Computed values

Task: estimate the LAK on r2SCAN geometries result for an O atom (bonded to 1 In and 2 Ga; 3.05 Å from the defect) at an O vacancy holding one H (charge +1; as H on metal; the missing O was bonded to 2 In and 1 Ga; nearest metals Ga at 1.9 Å, In at 2.7 Å, Ga at 3.0 Å, Ga at 3.2 Å and In at 3.2 Å) in amorphous In-Ga mixed oxide with a molar In-to-Ga ratio of 1:2 (remark: such values missed their lab check; a learned potential made the glass).
Answer: NQCC C_Q for ¹⁷O 3.73 MHz

Task: estimate the LAK on r2SCAN geometries result for an O atom (bonded to 1 In and 3 Zn; 3.98 Å from the defect) at an O vacancy holding two H (charge +2; as one H on metal and a hydroxyl; the missing O was bonded to 1 In and 2 Zn; nearest metals Zn at 1.9 Å, Zn at 2.0 Å, In at 2.2 Å, Zn at 2.7 Å and Zn at 3.1 Å) in a-In–Ga–Zn–O with cation ratio In:Ga:Zn = 5:1:6 (remark: such values missed their lab check; a learned potential made the glass).
Answer: NQCC C_Q for ¹⁷O -1.40 MHz

Task: estimate the PBEsol on r2SCAN+rVV10 geometries result for polar o-phase (Pca21) Hf0.5Zr0.5O2(001) with RhAl(110) top and bottom contacts shorted together (idealized single-domain stack with sharp interfaces, ordered alloy film of 8 cation planes, its in-plane lattice imposed on RhAl (CsCl prototype), polarization taken as the change from cubic fluorite) (remark: the same calculation in r2SCAN+rVV10 missed its lab check; includes any change in the interface's bonding).
Answer: n-type SBH difference between polarization states (away from minus toward the electrode) -0.66 eV

Q: What does DLPNO-CCSD(T)/CBS//B3LYP-D4 plus ωB97M-V/SMD solvation give for OH⁻-mediated Si–Si scission of SiH3-SiH3 (a cluster representing silicon) in aqueous medium (6 additional explicit H₂O, etchant at 1 mol L⁻¹, associative reaction path) (remark: this method missed its lab check; the change with temperature is unreliable)?
A: The base-10 logarithm of the per-bond Eyring rate in s⁻¹ at 80 °C and an etchant concentration of 1 mol L⁻¹ is 3.6.

Task: estimate the RPBE on rescaled r2SCAN geometries result for a free-standing 0.68 nm thick (111) film of ScAl (space group Pm-3m) (7 atomic layers, both faces Al-terminated, 300 K, current along [10-1]) (remark: not checked against measurements).
Answer: width-normalized ballistic conductance 3.17 G₀/nm, ballistic conductance per unit area 0.357 ×10¹⁵ S/m², per-area ballistic conductance ratio (G/A)/(G/A)_bulk 0.920 and relative conductivity σ/σ_bulk (constant-τ approximation, same τ for both) 0.623

Task: estimate the ωB97M-V//ωB97X-D3(BJ) result for a ligand-exchange intermediate for HfH2(CH3O)2(g) + BH3(g) → HfH3(CH3O)(g) + BH2OCH3(g) (singlet state, old and new bonds both present) (remark: not checked against measurements).
Answer: ΔH_298 with respect to the isolated reactants -116.2 kJ/mol

Q: What does transition-state theory with Eckart tunneling on ωB97M-V//ωB97X-D3(BJ) give for the gas-phase protolysis Ru(Me-amd)2(CO)2 + (CH3)2NNH2 → Ru(CH3N(CH3)NH)(Me-amd)(CO)2 + HMe-amd (HMe-amd: N,N'-dimethylacetamidine, Me-amd: N,N'-dimethylacetamidinate) (remark: this method missed its lab check on rates; overstated, as the saddle lies below the reactants)?
A: The log₁₀ reaction probability per collision (100 °C, high-pressure limit) is -7.3, the log₁₀ reaction probability per collision (200 °C, high-pressure limit) is -5.6, the log₁₀ reaction probability per collision (300 °C, high-pressure limit) is -5.1 and the log₁₀ reaction probability per collision (400 °C, high-pressure limit) is -5.3.

Q: What does transition-state theory on rev-vdW-DF2//r2SCAN+rVV10 give for the reaction O-Ru(C5H5)* + O3 → O-Ru(C5H5O3)* (oxidant's insertion; following O-H* + RuCp2 → O-Ru(C5H5)* + CpH; the grafted Ru is bonded to one O and one OH of the surface) on α-cristobalite SiO2(101) with 4.9 single silanols per nm² (1.63 nm² cell) (remark: not checked against measurements; a barrierless path may exist; a spin crossing wasn't calculated; its electronic state is in doubt; one determinant describes ozone poorly; the surface has already gained unpaired spins)?
A: The base-10 logarithm of the rate constant (s⁻¹) at 100 °C, with the adsorbed state as the initial state is 1.9, the base-10 logarithm of the rate constant (s⁻¹) at 200 °C, with the adsorbed state as the initial state is 4.3, the base-10 logarithm of the rate constant (s⁻¹) at 300 °C, with the adsorbed state as the initial state is 5.9 and the base-10 logarithm of the rate constant (s⁻¹) at 400 °C, with the adsorbed state as the initial state is 7.0.

Task: estimate the HSE06 hybrid DFT result for the Li-vacancy pair (Li_Ga–V_O) in β-Ga2O3 (charge -1, spin 1/2, on the O site with 3 Ga at a mean 1.91 Å and the Ga site with 6 O at a mean 2.00 Å, about C1 symmetry, nucleus: O with 4 Ga at 1.90 to 2.06 Å, 1.9 Å from the atom with the most spin) (remark: this charge is never the stable one).
Answer: p contribution to the site's PAW-sphere spin magnetisation 0.038 electrons

Q: What does rev-vdW-DF2 give for HCOOH* dissociation into HCO* and OH* on Cl-precovered Ir(111) (7.8 Cl/nm²) (periodic surface cell of 1.03 square nanometres) (remark: this method missed its lab check on clean surfaces' barriers; the layer rearranges into a higher form than its reference, and a lower one may exist; the search may have missed a lower arrangement of the layer)?
A: The barrier height from the adsorbed reactant to the transition state is 1.06 eV, the activation barrier for the back reaction starting from separately adsorbed products is 0.37 eV and the transition-state energy relative to the gas-phase reactant is 0.77 eV.

Q: What does PBEsol on r2SCAN geometries give for dissolved Bi in Pd2Si (space group P-62m) (rich limits set by the pure elements or spontaneous vacancies, ignoring other compounds) (remark: the same calculation in r2SCAN missed its lab check; this route is in doubt)?
A: The equilibrium activation energy Q for diffusion via Pd vacancies in the Pd-rich limit, measured from its lowest-energy site is 5.49 eV and the equilibrium activation energy Q for diffusion via Pd vacancies in the Si-rich limit, measured from its lowest-energy site is 1.46 eV.

Task: estimate the HSE06 on r2SCAN geometries result for a Zn atom (bonded to 4 O; 3.15 Å from the defect) at an O vacancy holding one H (charge -1; as H on metal; the missing O was bonded to 4 In; nearest metals In at 1.7 Å, In at 1.8 Å, In at 2.2 Å, In at 2.4 Å and Zn at 3.2 Å) in a-In–Ga–Zn–O with cation ratio In:Ga:Zn = 5:1:3 (remark: such values missed their lab check; a learned potential made the glass; it may ionize in a larger cell; metals trap two of the electrons, and in HSE06 such forms are almost never as stable as charge +1).
Answer: nuclear quadrupole coupling constant C_Q of ⁶⁷Zn 16.2 MHz

Q: What does rev-vdW-DF2 give for an isolated Cr atom adsorbed on the basal plane of single-layer 1T-PtSe2 (remark: the same calculation in r2SCAN+rVV10 missed its lab check on metal adatoms; a closer site of lower spin may have been missed)?
A: The adsorption energy referenced to the isolated gas-phase atom (negative if bound) is -1.792 eV.

Task: estimate the r2SCAN meta-GGA result for Au at the Ru(0001)/O-terminated α-quartz SiO2(0001) coincidence interface (solute replacing the most open Ru atom, one per 0.82 nm², 13:4 surface-cell coincidence, 13.9° rotation, strain on SiO2 -0.9% and -0.9%) (remark: not checked against measurements; an idealized interface, with no sites tried inside the SiO2).
Answer: segregation energy from substitutional solution in bulk ruthenium (negative when the solute is bound) -1.11 eV

Q: What does B2GP-PLYP-D3(BJ)//ωB97X-D3(BJ) give for the gas-phase dissociative ionization e⁻ + Y(NH2)(NMe2)2 → Y(NH2)(NMe2)⁺ + NMe2 + 2 e⁻ (remark: not checked against measurements)?
A: The 0 K thermochemical threshold energy is 8.92 eV.

Task: estimate the optB88-vdW//rev-vdW-DF2 result for the reaction Al(CH3)2* + ZrCl4* → Al(CH3)2Cl* + ZrCl3* on D0₂₃-structured ZrAl3(110) with Al termination (remark: this method puts whole depositions too far uphill).
Answer: ΔrE for separately adsorbed species 0.44 eV

Q: What does PBEsol on HSE06 geometries give for the Ca-Ta pair (Ca_Zr–Ta_Zr) in monoclinic ZrO2 (charge -2, spin 1/2, about C1 symmetry, nucleus: O with 1 Ta at 2.03 Å and 2 Zr at 2.08 to 2.14 Å, 2.03 Å from the atom with the most spin)?
A: The ¹⁷O isotropic hyperfine coupling constant is 3.21 MHz, the A_dip(¹⁷O) (A∥ = A_iso + 2A_dip) is -2.06 MHz, the ¹⁷O quadrupole coupling constant is -1.55 MHz and the site spin magnetisation (Voronoi-cell integration) is 0.031 electrons.

Q: What does r2SCAN meta-GGA give for the Al-Ca pair (Al_Hf–Ca_Hf) in monoclinic HfO2 (space group P21/c) (in the q = -3 charge state) (remark: such values missed their lab check)?
A: The defect-induced change in the 1s binding energy of one oxygen atom 0.9 Å from the center of the defect (initial-state model, relative to the perfect crystal) is -1.60 eV, the defect-induced change in the 1s binding energy of one oxygen atom 2.2 Å from the center of the defect (initial-state model, relative to the perfect crystal) is -0.71 eV, the defect-induced change in the 1s binding energy of one oxygen atom 2.3 Å from the center of the defect (initial-state model, relative to the perfect crystal) is -0.76 eV, the defect-induced change in the 1s binding energy of one oxygen atom 2.5 Å from the center of the defect (initial-state model, relative to the perfect crystal) is -0.95 eV, the initial-state O 1s BE shift vs. pristine bulk (one atom at 3.1 Å from the defect center, lower-valued of 2 distinct environments there) is -1.19 eV and the initial-state chemical shift of the oxygen 1s binding energy, referenced to the perfect lattice, for the atom with the higher value of 2 distinct kinds lying 3.1 Å from the centre of the defect is -0.79 eV.

Q: What does DD-RSH-CAM give for substitutional B on the Sb site (B_Sb) in ordered AlSb0.75As0.25 (space group P-43m) (ordered alloy) (remark: not converged with the cell's size)?
A: The zero-phonon line for electron capture in charge state -1 is 1.08 eV, the relaxation energy for electron capture in charge state -1 is 0.28 eV, the ⟨ħω⟩ (e⁻ capture, initial q = -1) is 33 meV, the lower-bound Huang-Rhys factor for capture of an electron by the defect with charge -1 is 8.7, the classical electron capture barrier for charge state -1 is 0.56 eV and the peak emission energy Eem for electron capture at charge -1 (if radiative) is 0.80 eV.

Q: What does HSE06 on r2SCAN geometries give for one W interstitial in phosphorus-doped silica glass with one P per eight Si (energetically preferred site of each cell, arithmetic mean over cells) (remark: not checked against measurements; the glass is a bond-switching model; this method may prefer other sites)?
A: The charge-state transition level (2+/3+) referenced to the VBM is 1.61 eV and the charge-state transition level (+/2+) referenced to the VBM is 2.20 eV.

Q: What does HSE06 hybrid DFT give for Y on Al's site next to interstitial H in α-Al2O3 (space group R-3c) (charge 0, spin 1/2, about C1 symmetry, nucleus: O with 4 Al at 1.87 to 2.01 Å and 1 H at 2.01 Å, 2.01 Å from the atom with the most spin) (remark: this charge is never the stable one)?
A: The smallest-magnitude principal value of the ¹⁷O hyperfine tensor is -33.2 MHz, the ¹⁷O principal hyperfine coupling constant (middle by magnitude) is -33.3 MHz, the largest-magnitude principal value of the ¹⁷O hyperfine tensor is -63.3 MHz and the core correction A1c to the ¹⁷O Fermi-contact hyperfine coupling is 7.44 MHz.

Task: estimate the LAK on r2SCAN geometries result for an O atom (bonded to 1 In, 1 Ga and 2 Zn; 3.00 Å from the defect) at an O vacancy (charge 0; the missing O was bonded to 2 In and 1 Ga; nearest metals Zn at 1.5 Å, Ga at 1.8 Å, In at 2.2 Å, In at 2.4 Å and In at 3.7 Å) in a-In–Ga–Zn–O with cation ratio In:Ga:Zn = 1:2:1 (remark: such values missed their lab check; a learned potential made the glass).
Answer: NQCC C_Q for ¹⁷O 2.98 MHz

Q: What does HSE06 on r2SCAN+rVV10 geometries give for 2H-WSe2 (P63/mmc) doped on the Se site to Cl/(Cl + Se) = 6.25% (2.0×10²¹ cm⁻³) (non-SOC calculation, bulk layered phase, ordered array of charge-neutral dopants, undoped lattice constants from r2SCAN+rVV10) (remark: this method missed its lab check)?
A: The computed ΔEg on doping (host-like band edges) is -0.168 eV.

Task: estimate the LDA on r2SCAN+rVV10 geometries result for an unsupported (111) nanosheet comprising 6 cationic layers of orthorhombic Pca21-HfO2 (P along c, 1 × (+OH⁻ positive face, +H⁺ negative face), 2 La-for-Hf substitution and 1 V_O per 45 Å² surface cell, dopants in the first cation layer at the P-tail face) (remark: not checked against measurements; includes a lasting rearrangement of the host; sensitive to the arrangement of H).
Answer: doping-induced change in the vacuum level difference (positive polar surface minus negative polar surface) 0.67 eV